Simulation summary

At the HSE06 level, Cr<sub>3</sub>MgS<sub>8</sub>V (space group R3m, no. 160) shows a computed widest gap near the Fermi level of 0.859 eV, a computed gap between filled and empty levels of 0.859 eV and a largest spin moment on one atom of 3.023 μB.
At the DD-r2SCANH level, InN<sub>2</sub>Sc (space group C2/c, no. 15) shows a computed widest gap near the Fermi level of 2.971 eV and a computed gap between filled and empty levels of 2.971 eV.
According to r2SCAN, BGa<sub>3</sub>P<sub>4</sub> (space group Amm2, no. 38) has a longitudinal speed of sound in a polycrystal of 6.473 km/s, a transverse speed of sound in a polycrystal of 3.650 km/s and an elastic Debye temperature of 453.4 K.
According to LDA, the (0001) face of Ni3Sn-type Pt<sub>3</sub>U (5.0 Å thin film) has a density of states within about 0.2 eV of the Fermi level of 2.031 states/eV per atom, a spin polarisation near the Fermi level of 80.78 % and a largest spin moment on one atom of 1.413 μB.
At the r2SCAN+D3(BJ) level, a Cl-for-Te substitution in Hf<sub>3</sub>S<sub>3</sub>Se<sub>2</sub>Te (space group P3m1, no. 156) (1 out of 4) shows a lattice constant a of 3.701 Å, a lattice constant c of 18.45 Å, a mean distance from the doped site to its 3 nearest neighbours of 2.643 Å and a change in volume per atom of -1.173 %.
At the r2SCAN level, Co<sub>2</sub>FeHf<sub>6</sub>N<sub>6</sub> (space group Fmmm, no. 69) shows an energy of formation of -1.61 eV per atom.
At the BEEF-vdW level, a neutral Ge-on-Sn antisite in Ge<sub>11</sub>Sn (space group R3, no. 146) (48-atom cell, Sn-rich growth conditions) (remark: doubtful: it includes the strain energy of another functional's geometry) shows a defect formation energy of -0.48 eV.
At the r2SCAN level, a neutral Ga-on-Hf antisite (6-fold site) in C<sub>2</sub>GaHf<sub>3</sub> (space group P6<sub>3</sub>/mmc, no. 194) (36-atom host supercell) shows a mean outward shift of the defect site's first shell of neighbours of 0.009 Å and a largest shift of a host atom of 0.044 Å.
At the EAM (force field) level, Ag<sub>3</sub>Pt<sub>4</sub> (space group I4/mmm, no. 139) shows a volume of 15.7 Å³ per atom.
At the HSE06+D3 level, AlGa<sub>3</sub>In<sub>2</sub>SeTe<sub>5</sub> (space group Cm, no. 8) shows an energy of mixing from In2Ga4Te5Se and In2Al4Te5Se in the Cm structure of 0.324 meV/atom.
At the r2SCAN level, Cu<sub>3</sub>Ni<sub>8</sub> (space group C2/m, no. 12) shows a density of states within about 0.4 eV of the Fermi level of 1.080 states/eV per atom, a spin polarisation near the Fermi level of -67.73 % and a largest spin moment on one atom of 0.726 μB.
According to SCAN, Mg<sub>2</sub>SeTe (space group R-3m, no. 166) has a hole mass (harmonic mean over directions) of 0.339 m_e.